Calculated properties

ZrNb2Al in #123 was studied in r²SCAN, where its volume per atom equals 19 A^3/atom.
Within GGA-PBEsol, CdPb3SeTe3 in R3m is found to have a volume per atom of 30 A^3/atom.
BaTeSe2 in P4mm (-2% biaxial strain in the (001) plane) was studied in GGA-PBEsol, where its volume per atom equals 29 A^3/atom.
In3Ga2P3As2 in #44 ((001) plane strained biaxially by -1%) was studied in HSE, where its cell length a equals 4.058 Å, its lattice parameter b equals 4.058 Å, its lattice parameter c equals 29.49 Å, its density ρ equals 4.970 g/cm³, its mean distance to the closest neighbouring atom equals 2.476 Å and its shortest In–neighbor distance in the first coordination shell equals 2.534 Å.